DFT results

Formula, Space group, System, Theory, Remark, Result
CuCd2AlTe4, I-42m, -, DFT (LDA), -, electron effective mass 0.08 electron masses
AlPt2Ti, "P4/mmm, No. 123", -, HISS, without LO-TO splitting, highest zone-center phonon 380 cm⁻¹
CMgN2, "R-3m, No. 166", "under biaxial strain of -1.5% in the (11-20) plane, other dimensions fixed", DFT (r2SCAN), -, theoretical smallest direct gap 5.196 eV
Mo2NbSe4Te2, "P-6m2, No. 187", -, HSE06+D3(BJ), -, largest spin moment on one atom 0.325 μB